Calculated properties

With MS1, we obtain for ordered Ga2S2Se0.5Te0.5 (#12) (under 12 GPa pressure) an electronic DOS in a window of about ±0.2 eV centered on the Fermi energy of 0.358 states/eV per atom.
Calculations on Au2Sn3Pb (#115) with PET-OMat-S (machine-learned potential) yield an atomic volume of 27 Å^3/atom.
Calculations on MnFe6Al5 (#65) ((001) biaxial strain, ε = -3%) with GGA-PBEsol (remark: doubtful) yield a magnetic moment of 0.3 μB per atom.
Calculations on ordered Cs2.5K0.5P (#187) with GGA-PBEsol yield an electronic DOS in a window of about ±0.2 eV centered on the Fermi energy of 0.198 states/eV per atom.